Calculated properties

At the RPBE level, pseudomorphic Al on bare c-TaN(100) (remark: the same calculation in r2SCAN+rVV10 missed its lab check on wetting; a layer relaxed to another structure in this method; includes a change of the substrate itself; a form with a torn or sheared substrate is lower; a soft, vacancy-free slab, unlike the real crystal; the slab's layers can slide, which moves energies by 0.2 eV) shows a formation energy per atom of monolayer 3 relative to the unstrained bulk metal of 0.05 eV.
At the RPBE level, pseudomorphic Au on Ru(0001) (remark: the same calculation in r2SCAN+rVV10 missed its lab check on wetting; a layer relaxed to another structure in this method) shows a formation energy per atom of monolayer 3 relative to the unstrained bulk metal of 0.13 eV.
According to rev-vdW-DF2, pseudomorphic Zn on monolayer WS2 (remark: the same calculation in r2SCAN+rVV10 missed its lab check on wetting) has a formation energy per atom of monolayer 3 relative to the unstrained bulk metal of 0.15 eV.
According to r²SCAN+rVV10, pseudomorphic Ti on Pd(110) (remark: this method missed its lab check on wetting; the program warned about an electronic state; the slab's magnetism may be an artefact; a stack has a lower form in a 2×2 cell) has a formation energy per atom of monolayer 3 relative to the unstrained bulk metal of -0.14 eV.
At the PBEsol level, Ti on Zr(0001) in pseudomorphic registry (remark: the same calculation in r2SCAN+rVV10 missed its lab check on wetting; a layer relaxed to another structure in this method) shows a formation energy per atom of monolayer 3 relative to the unstrained bulk metal of 0.18 eV.
According to PBEsol, pseudomorphic Zr on bare cubic TaN(100) (remark: the same calculation in r2SCAN+rVV10 missed its lab check on wetting; a layer relaxed to another structure in this method; a soft, vacancy-free slab, unlike the real crystal; the slab's layers can slide, which moves energies by 0.2 eV) has a formation energy per atom of monolayer 3 relative to the unstrained bulk metal of -0.15 eV.
At the RPBE level, Ir on Au(110) in pseudomorphic registry (remark: the same calculation in r2SCAN+rVV10 missed its lab check on wetting; two layers have merged into one denser, buckled layer) shows a formation energy per atom of monolayer 3 relative to the unstrained bulk metal of 0.43 eV.
According to rev-vdW-DF2, Ru on Ti(0001) in pseudomorphic registry (remark: the same calculation in r2SCAN+rVV10 missed its lab check on wetting; the slab's magnetism may be an artefact) has a formation energy per atom of monolayer 3 relative to the unstrained bulk metal of 0.16 eV.
At the RPBE level, Cu on Pd(110) in pseudomorphic registry (remark: the same calculation in r2SCAN+rVV10 missed its lab check on wetting; the program warned about an electronic state; the slab's magnetism may be an artefact; two layers have merged into one denser, buckled layer) shows a formation energy per atom of monolayer 3 relative to the unstrained bulk metal of -0.07 eV.
According to PBEsol, Al on Au(110) in pseudomorphic registry (remark: the same calculation in r2SCAN+rVV10 missed its lab check on wetting) has a formation energy per atom of monolayer 3 relative to the unstrained bulk metal of -0.16 eV and an energy to add 2 monolayers together from the unstrained bulk metal, per cell with one atom in each of -0.69 eV.
At the PBEsol level, Re on Ti(0001) in pseudomorphic registry (remark: the same calculation in r2SCAN+rVV10 missed its lab check on wetting; the slab's magnetism may be an artefact; a layer relaxed to another structure in this method) shows a formation energy per atom of monolayer 3 relative to the unstrained bulk metal of 0.28 eV.
At the r²SCAN+rVV10 level, pseudomorphic Ti on bare cubic TaN(100) (remark: this method missed its lab check on wetting; includes a change of the substrate itself; a soft, vacancy-free slab, unlike the real crystal; the slab's layers can slide, which moves energies by 0.2 eV) shows a formation energy per atom of monolayer 3 relative to the unstrained bulk metal of 0.13 eV.
According to PBEsol, pseudomorphic Pd on bare c-TaN(100) (remark: the same calculation in r2SCAN+rVV10 missed its lab check on wetting; a layer relaxed to another structure in this method; includes a change of the substrate itself; a form with a torn or sheared substrate is lower; a soft, vacancy-free slab, unlike the real crystal; the slab's layers can slide, which moves energies by 0.2 eV) has a formation energy per atom of monolayer 3 relative to the unstrained bulk metal of 0.14 eV.
At the r²SCAN+rVV10 level, a pseudomorphically strained Pb thin film on an adsorbate-free ZrN(100) substrate (remark: this method missed its lab check on wetting; the program warned about an electronic state) shows a formation energy per atom of monolayer 3 relative to the unstrained bulk metal of 0.11 eV.
At the r²SCAN+rVV10 level, Cu on Pt(110) in pseudomorphic registry (remark: this method missed its lab check on wetting; the program warned about an electronic state; the slab's magnetism may be an artefact; two layers have merged into one denser, buckled layer) shows a formation energy per atom of monolayer 3 relative to the unstrained bulk metal of -0.11 eV.
According to rev-vdW-DF2, Al on Pt(110) in pseudomorphic registry (remark: the same calculation in r2SCAN+rVV10 missed its lab check on wetting) has a formation energy per atom of monolayer 3 relative to the unstrained bulk metal of -0.29 eV.